Simulation summary

| Crystal | System | Functional | Remark | Shortest bond from adsorbate C to surface Mo [Å] | Largest change in Hf-C bond length on adsorption [Å] | Largest change in Hf-O bond length on adsorption [Å] | Largest change in C-O bond length on adsorption [Å] |
|---|---|---|---|---|---|---|---|
| Hf(MeCp)2Me(OMe) adsorbed on Mo(110), with half a layer of O in threefold hollows (2×1) | molecularly adsorbed at 0.55 per nm² | r²SCAN+rVV10 | at best metastable, as a reacted form is lower in r2SCAN+rVV10 | 2.33 | 0.202 | -0.022 | 0.011 |